crystal & symmetry & functional & remark & alloy formation enthalpy from the Cmmm parent compounds Pb$_{4}$SeTe$_{3}$ and Pb$_{4}$SeS$_{3}$ [meV atom⁻¹] \\
\hline
Pb$_{4}$SeTe$_{2}$S & #65 & MS2 & doubtful: it includes the strain energy of another functional's geometry & 46.76 \\